Simulation summary

PBEsol predicts that SiO2 (Cc) (at 2 GPa) has a longest distance from O to its first shell of neighbours of 1.627 Å and a change in volume of -9.659 %.
PBE gives Hf3SiO8 (C2/m, #12) ((010)-plane biaxial strain: +1%) a longest distance from O to its first shell of neighbours of 2.108 Å and a strain normal to the (010) plane of -0.569 %.
LDA predicts that Sr2HfSnO6 (I4/m) (+2% uniaxial strain along [110], other dimensions held) (remark: doubtful) has a longest distance from O to its first shell of neighbours of 2.077 Å.
PBE gives InGaAl2O6 (Cm) (+3% biaxial strain in the (100) plane) a longest distance from O to its first shell of neighbours of 2.274 Å and a strain normal to the (100) plane of -3.544 %.
r2SCAN gives AgCu3O2 (Cmce, #64) ((001)-plane biaxial strain: -1%) a longest distance from O to its first shell of neighbours of 1.825 Å and a strain normal to the (001) plane of 1.722 %.
PBEsol gives MgCoGeO4 (Imma, #74) a longest distance from O to its first shell of neighbours of 2.081 Å.
PBE gives Zr3TiO8 (Amm2, #38) (-0.5% uniaxial strain parallel to [100]) a longest distance from O to its first shell of neighbours of 2.094 Å and a mean transverse strain of 0.190 %.
PBE gives Ca2V2O5 (Pbam) (-2.4% uniaxial strain along [100]) (remark: not the ground state) a longest distance from O to its first shell of neighbours of 1.961 Å and a mean transverse strain of 0.816 %.
PBEsol predicts that LiFeP2O7 (P2_1, #4) ((001)-plane biaxial strain: +3%) has a longest distance from O to its first shell of neighbours of 1.616 Å and a strain normal to the (001) plane of -1.808 %.
PBEsol predicts that ZnP2O6 (Cc, #9) (-1% uniaxial strain parallel to [100]) has a longest distance from O to its first shell of neighbours of 1.615 Å and a mean transverse strain of 0.199 %.
PBEsol gives CoZnO2 (Cm, #8) ((001)-plane biaxial strain: -3%) a longest distance from O to its first shell of neighbours of 1.976 Å and a strain normal to the (001) plane of 4.609 %.
PBEsol gives orthorhombic YCrO3 ((001)-plane biaxial strain: -1.5%) (remark: not the ground state) a longest distance from O to its first shell of neighbours of 2.264 Å and a strain normal to the (001) plane of 1.516 %.
PBEsol gives Ta2O5 (Pbam) (-3% biaxial strain in the (001) plane) a longest distance from O to its first shell of neighbours of 2.020 Å and a strain normal to the (001) plane of -0.711 %.
PBEsol gives GaAl3O6 (Pm, #6) ((001)-plane biaxial strain: +2.4%) a longest distance from O to its first shell of neighbours of 2.053 Å and a strain normal to the (001) plane of -1.399 %.
PBEsol gives SrY2CoO5 (Immm, #71) ((001)-plane biaxial strain: -2.4%) a longest distance from O to its first shell of neighbours of 2.328 Å and a strain normal to the (001) plane of 1.562 %.
r2SCAN predicts that α-TiO (C2/m, #12) ((001)-plane biaxial strain: +2%) has a longest distance from O to its first shell of neighbours of 2.144 Å and a strain normal to the (001) plane of -1.498 %.
PBE predicts that NbRu3O8 (Cmmm) (+2% biaxial strain in the (100) plane) has a longest distance from O to its first shell of neighbours of 2.071 Å and a strain normal to the (100) plane of -1.041 %.
r2SCAN gives Ba3ZrTi2O9 (Pmm2, #25) (-2% uniaxial strain parallel to [001]) a longest distance from O to its first shell of neighbours of 2.150 Å and a mean transverse strain of 0.437 %.
PBE gives H-LaBO3 (-1% uniaxial strain parallel to [001]) a longest distance from O to its first shell of neighbours of 1.384 Å and a mean transverse strain of 0.226 %.
PBE predicts that Pb3Ti2SnO9 (Cm, #8) ((001)-plane biaxial strain: -0.75%) has a longest distance from O to its first shell of neighbours of 2.068 Å and a strain normal to the (001) plane of 0.432 %.
PBEsol predicts that AgCuO (Cmcm) (+1.5% biaxial strain in the (100) plane) has a longest distance from O to its first shell of neighbours of 1.826 Å and a strain normal to the (100) plane of -1.291 %.
PBE gives WMoO6 (Cmm2, #35) a longest distance from O to its first shell of neighbours of 1.811 Å.
rev-vdW-DF2 gives Pb3SnO4 (Pm, #6) ((001)-plane biaxial strain: -1%) a longest distance from O to its first shell of neighbours of 2.462 Å and a strain normal to the (001) plane of 0.523 %.
PBEsol gives Hf2TiVO8 (C2/m) (-0.8% biaxial strain in the (001) plane) a longest distance from O to its first shell of neighbours of 2.076 Å and a strain normal to the (001) plane of 1.037 %.